Simulation summary

With r²SCAN, we obtain for strontium zinc oxide (space group Pnma) an ion-clamped dielectric constant (r²SCAN) of 3.88. With r²SCAN, we obtain for Lu2O2IBr (space group Pmma) an ion-clamped dielectric constant (r²SCAN) of 4.04. Calculations on K2NiF4-type Rb2MgF4 (space group I4/mmm) with r²SCAN yield an ion-clamped dielectric constant (r²SCAN) of 2.08. Calculations on Cs3AuSn2O3 (space group P-3m1) with r²SCAN yield an ion-clamped dielectric constant (r²SCAN) of 4.54. With r²SCAN, we obtain for MgAl2Se4 (space group R-3m) an ion-clamped dielectric constant (r²SCAN) of 5.25. With r²SCAN, we obtain for LuAgTe2 (space group P-3m1) an ion-clamped dielectric constant (r²SCAN) of 11.19. Calculations on BaCuGa3N4 (space group Cm) with r²SCAN yield an ion-clamped dielectric constant (r²SCAN) of 7.48. With r²SCAN, we obtain for Cs3YF6 (space group P-1) an ion-clamped dielectric constant (r²SCAN) of 2.15.